harmonic transition-state theory on rev-vdW-DF2 gives the dissociation of adsorbed HCOOH into adsorbed CHOH and O on CH2CHCH2-precovered Ru(0001) (2.9 CH2CHCH2 per nm²) (lateral cell area: 1.02 nm²) (remark: this method missed its lab check on clean surfaces' barriers; an adsorbed state may be short-lived) a log10 of the reverse rate coefficient in s⁻¹ per surface site at 300 °C, for unit coverages of the reacting species of 4.2.